Calculated properties

| Formula | Space group | System | measured | Theory | Remark | Result |
|---|---|---|---|---|---|---|
| Mn₂BaP₂ | #139 | (1 0 1) surface, top layer half a layer of Ba, then Mn | - | DFT-r2SCAN | - | isotropic surface stress f (tensile positive) -0.4 N/m |
| A-lanthanum sesquioxide | - | iron substitutional on lanthanum | - | r2SCAN with HSE06 band edges | further charges may be stable | (0/-1) charge transition level above the VBM 3.32 eV; (0/-1) charge transition level below the CBM 1.97 eV; (-1/-2) charge transition level above the VBM 4.36 eV; (-1/-2) charge transition level below the CBM 0.92 eV; (-2/-3) charge transition level above the VBM 4.96 eV; (-2/-3) charge transition level below the CBM 0.33 eV |
| In₄Pd₂Sc | #123 | (1 0 1) surface, top layer In, then In and 2 Pd and, on the other side, top layer Sc, then In | - | DFT-r2SCAN | - | average surface energy 1.09 J/m²; average tensile surface stress (τ11 + τ22)/2 1.0 N/m |
| wollastonite (monocalcium silicate) | #2 | native oxygen interstitial | - | r2SCAN with HSE06 band edges | - | no-phonon line energy for hole trapping by the defect in charge state -1 3.57 eV; Franck–Condon relaxation energy on hole trapping by the -1 charge state 2.85 eV |
| wurtzite-stannite SnHgAg₂Se₄ | - | (1 1 0) surface, top layer HgSe, then AgSe | - | r2SCAN+rVV10 | - | outward displacement of the outermost Hg atoms relative to the slab centre -0.70 Å; outward displacement of the outermost Se atoms relative to the slab centre 0.10 Å |
| ordered Sr₀.₅Ca₀.₅O₂ | #12 | (1 0 0) surface, top layer O, then O and SrCa | - | DFT-r2SCAN | - | surface energy 0.5 J/m² |
| Mo₂V₅ | #12 | (1 0 0) surface, top layer half a layer of V, then Mo, V and V | - | DFT-r2SCAN | - | outward displacement of the outermost V atoms relative to the slab centre -0.32 Å |
| B4 zinc monoxide | - | chlorine substitutional on oxygen next to a nitrogen substitutional on oxygen | - | DFT-r2SCAN | - | lowest energy found at a separation of 4.56 Å relative to the nearest-neighbor pair (charge state 0) 0.11 eV |
| 8H-cadmium diiodide | #156 | - | CdI2 (phase not stated): band gap 3.1 eV (bulk) | r2SCAN+rVV10 | - | theoretical band gap Eg 2.7 eV |
| MgO | Fm-3m | Mg vacancy, in the growth that favours it most | - | r2SCAN with HSE06 band edges | further charges may be stable | E_form (EF at midgap) 0.56 eV |
| ThPtSn | F-43m | (110) surface, ending in ThPtSn over ThPtSn, from the bulk band edges | - | DFT-HSE06 | - | conduction band minimum below the vacuum level 3.0 eV |
| AgRhF6 | P-1 | (010) surface, ending in F over 2 F, from the bulk band edges | - | DFT-HSE06 | - | VBM depth below vacuum 9.3 eV |
| Ti₂CaO₅ | #55 | native oxygen interstitial, in the growth that favours it most | - | r2SCAN with HSE06 band edges | further charges may be stable | defect formation energy of the +3 charge state for EF at the valence band edge -0.48 eV; defect formation energy of the +2 charge state for EF at the valence band edge 0.23 eV; defect formation energy of the +1 charge state for EF at the valence band edge 1.22 eV; defect formation energy of the 0 charge state for EF at the valence band edge 2.18 eV; defect formation energy of the -1 charge state for EF at the valence band edge 4.75 eV; defect formation energy of the -2 charge state for EF at the valence band edge 6.88 eV |
| alpha-Al2O3 | R-3c | N on O's site next to Y on Al's site | - | DFT-HSE06 | N_O–Y_Al(+4) may not be converged; the host may rearrange around N_O–Y_Al(+4); shallow levels aren't counted | upper limit of the stable charge-state range 4 e |
| thorium nitride bromide (ThNBr) | #129 | nitrogen on the bromine site | - | r2SCAN+rVV10 with HSE06 band edges | further charges may be stable | (+1/0) charge transition level above the VBM 1.36 eV; (+1/0) charge transition level below the CBM 2.27 eV; (0/-2) charge transition level above the VBM 2.35 eV; (0/-2) charge transition level below the CBM 1.28 eV |
| C₂₂H₁₈CuLu₂N₂O₁₈ | #2 | (0 1 2̄) surface, top layer 2 H, then H (out of HO), half a layer of C, O (out of HO), O and C₃H | - | r2SCAN+rVV10 | - | surface energy 0.3 J/m² |